First-principles data

We ran transition-state theory on rev-vdW-DF2//r2SCAN+rVV10 on HfCl4 adsorbed on a full inhibitor layer of butanethiol (bound by BuSH → C4H9S* + ½ H2; 6.1 per nm²), less one molecule per cell, on bare Cu(111) (1.48 nm² cell) (remark: not checked against measurements; with estimated vibrations) and found that its log10 of the rate coefficient for molecular desorption in s⁻¹ at 150 °C is 12.4.

We ran transition-state theory on ωB97M-V//r2SCAN+rVV10 on a full inhibitor layer of aniline (bound by aniline → aniline*) on a-HfO₂ with 6.7 F/nm² (1.19 nm² cell, 3.3 molecules per nm²) (remark: r2SCAN+rVV10 missed its lab check on layers' densities and losses; one patch of a glass that a learned potential made; the slab has a lower form) and found that its log10 of the rate coefficient for molecular desorption in s⁻¹ at 150 °C is 5.6, its log10 of the rate coefficient for molecular desorption in s⁻¹ at 250 °C is 7.9, its log10 of the rate coefficient for molecular desorption in s⁻¹ at 350 °C is 9.4 and its log10 of the rate coefficient for molecular desorption in s⁻¹ at 450 °C is 10.5.

We ran transition-state theory on ωB97M-V//r2SCAN+rVV10 on MoO2Cl2 adsorbed on a full inhibitor layer of butyltrihydroxysilane (bound by Si(nBu)(OH)3 + NH2* → SiC4H11O3* + NH3; 3.4 per nm²) on a-Si₃N₄ surface bearing 4.3 NH₂ groups and 4.3 NH groups per nm² (1.16 nm² cell) (remark: not checked against measurements; one patch of a glass that a learned potential made; the slab has a lower form; with estimated vibrations) and found that its log10 of the rate coefficient for molecular desorption in s⁻¹ at 250 °C is 11.4 and its log10 of the rate coefficient for molecular desorption in s⁻¹ at 400 °C is 12.9.

We ran transition-state theory on rev-vdW-DF2//r2SCAN+rVV10 on H2 adsorbed on a full inhibitor layer of aniline (bound by aniline → C6H6N* + ½ H2; 2.6 per nm²) on clean Mo(110) (1.54 nm² cell) (remark: r2SCAN+rVV10 missed its lab check on layers' densities and losses) and found that its log10 of the rate coefficient for molecular desorption in s⁻¹ at 150 °C is 12.6, its log10 of the rate coefficient for molecular desorption in s⁻¹ at 250 °C is 12.5, its log10 of the rate coefficient for molecular desorption in s⁻¹ at 350 °C is 12.5 and its log10 of the rate coefficient for molecular desorption in s⁻¹ at 450 °C is 12.4.

We ran transition-state theory on HSE06-D3(BJ)//r2SCAN+rVV10 on MoO2Cl2 adsorbed on a full inhibitor layer of hexanethiol (bound by HexSH + OH* → C6H13S* + H2O; 4.5 per nm²), less one molecule per cell, on amorphous Al2O3 with 7.2 OH per nm² (1.11 nm² cell) (remark: not checked against measurements; one patch of a glass that a learned potential made; the slab has a lower form; with estimated vibrations) and found that its log10 of the rate coefficient for molecular desorption in s⁻¹ at 250 °C is 11.5 and its log10 of the rate coefficient for molecular desorption in s⁻¹ at 400 °C is 12.6.

When TaCl5 adsorbed on a full inhibitor layer of (dimethylamino)trimethylsilane (bound by SiMe3(NMe2) + H* → SiC3H9* + C2H7N; 0.7 per nm²) on methyl-terminated amorphous SiO₂ with residual OH (2.8 Si-CH₃ and 1.4 OH per nm²), a model of SiOCH (1.45 nm² cell) is calculated with transition-state theory on ωB97M-V//r2SCAN+rVV10 (remark: not checked against measurements; one patch of a glass that a learned potential made; the slab may have a lower form; with estimated vibrations), the log10 of the rate coefficient for molecular desorption in s⁻¹ at 250 °C is 12.3.

We ran transition-state theory on rev-vdW-DF2//r2SCAN+rVV10 on an inhibitor layer of pyridine (bound by pyridine → pyridine*) on non-crystalline Ta₂O₅ with 4.7 surface OH groups per square nanometer (1.27 nm² cell, 0.8 molecules per nm²) (remark: r2SCAN+rVV10 missed its lab check on layers' densities and losses; one patch of a glass that a learned potential made; the slab has a lower form) and found that its log10 of the rate coefficient for molecular desorption in s⁻¹ at 150 °C is 2.0, its log10 of the rate coefficient for molecular desorption in s⁻¹ at 250 °C is 4.9, its log10 of the rate coefficient for molecular desorption in s⁻¹ at 350 °C is 6.8 and its log10 of the rate coefficient for molecular desorption in s⁻¹ at 450 °C is 8.2.

We ran transition-state theory on HSE06-D3(BJ)//r2SCAN+rVV10 on tricarbonyl(trimethylenemethane)ruthenium adsorbed on a full inhibitor layer of butylphosphonic acid (bound by BuPO3H2 + OH* → PC4H10O3* + H2O; 4.5 per nm²), less one molecule per cell, on hydroxylated monoclinic ZrO₂(-111) with 4.5 bridging OH nm⁻² (1.33 nm² cell) (remark: not checked against measurements; the reference layer relaxed to a lower form; with estimated vibrations) and found that its log10 of the rate coefficient for molecular desorption in s⁻¹ at 150 °C is 12.1.

We ran transition-state theory on optB88-vdW//r2SCAN+rVV10 on 3-hexyne adsorbed on Si(100)-(2×1), with one H on each dimer atom (1.18 nm² cell) (remark: not checked against measurements) and found that its log10 of the rate coefficient for molecular desorption in s⁻¹ at 150 °C is 11.4, its log10 of the rate coefficient for molecular desorption in s⁻¹ at 250 °C is 12.4 and its log10 of the rate coefficient for molecular desorption in s⁻¹ at 350 °C is 13.0.

When bis(ethylcyclopentadienyl)ruthenium adsorbed on a full inhibitor layer of 3-hexyne (bound by hexyne → C6H9* + ½ H2; 3.4 per nm²) on bare Co(0001) (1.47 nm² cell) is calculated with transition-state theory on rev-vdW-DF2//r2SCAN+rVV10 (remark: not checked against measurements; with estimated vibrations), the log10 of the rate coefficient for molecular desorption in s⁻¹ at 150 °C is 12.1.

When tetrakis(ethylmethylamido)hafnium adsorbed on a full inhibitor layer of butanal (bound by butanal → C4H7O* + ½ H2; 4.0 per nm²) on clean W(110) (1.48 nm² cell) is calculated with transition-state theory on optB88-vdW//r2SCAN+rVV10 (remark: not checked against measurements; with estimated vibrations), the log10 of the rate coefficient for molecular desorption in s⁻¹ at 150 °C is 10.8 and the log10 of the rate coefficient for molecular desorption in s⁻¹ at 250 °C is 12.6.

When tricarbonyl(1,3-cyclohexadiene)ruthenium adsorbed on a full inhibitor layer of trimethoxy(propyl)silane (bound by Si(nPr)(OMe)3 → SiC6H15O3* + ½ H2; 1.9 per nm²) on bare Ru(0001) (1.57 nm² cell) is calculated with transition-state theory on rev-vdW-DF2//r2SCAN+rVV10 (remark: not checked against measurements; it binds more strongly between the inhibitors; with estimated vibrations), the log10 of the rate coefficient for molecular desorption in s⁻¹ at 150 °C is 12.5.

We ran transition-state theory on rev-vdW-DF2//r2SCAN+rVV10 on MoO2Cl2 adsorbed on a full inhibitor layer of aniline (bound by aniline + OH* → C6H6N* + H2O; 2.7 per nm²) on amorphous MoO₃ with an OH density of 4.1 nm⁻², as a model of native Mo oxide (1.46 nm² cell) (remark: not checked against measurements; one patch of a glass that a learned potential made; with estimated vibrations) and found that its log10 of the rate coefficient for molecular desorption in s⁻¹ at 250 °C is 12.5.

When tetrakis(dimethylamido)hafnium adsorbed on AlN(0001) with three NH₂ and one NH₃ per four surface Al atoms (1.00 nm² cell) is calculated with transition-state theory on ωB97M-V//r2SCAN+rVV10 (remark: not checked against measurements; the polar slab has an unscreened field), the log10 of the rate coefficient for molecular desorption in s⁻¹ at 150 °C is 10.6 and the log10 of the rate coefficient for molecular desorption in s⁻¹ at 250 °C is 12.4.

We ran transition-state theory on optB88-vdW//r2SCAN+rVV10 on H2 adsorbed on amorphous TiO₂ with 4.1 OH per nm², carrying the product of O-H* + MoO₂Cl₂ → O-MoO₂Cl* + HCl (1.46 nm² cell) (remark: not checked against measurements; one patch of a glass that a learned potential made; the precursor's own reaction is doubtful) and found that its log10 of the rate coefficient for molecular desorption in s⁻¹ at 150 °C is 12.3, its log10 of the rate coefficient for molecular desorption in s⁻¹ at 250 °C is 12.3, its log10 of the rate coefficient for molecular desorption in s⁻¹ at 350 °C is 12.2 and its log10 of the rate coefficient for molecular desorption in s⁻¹ at 450 °C is 12.1.

When (2,4-dimethylpentadienyl)(ethylcyclopentadienyl)ruthenium adsorbed on a full inhibitor layer of pyridine (bound by pyridine → C5H4N* + ½ H2; 4.5 per nm²) on clean TiN(100) (1.78 nm² cell) is calculated with transition-state theory on optB88-vdW//r2SCAN+rVV10 (remark: not checked against measurements; with estimated vibrations), the log10 of the rate coefficient for molecular desorption in s⁻¹ at 150 °C is 10.7 and the log10 of the rate coefficient for molecular desorption in s⁻¹ at 250 °C is 12.3.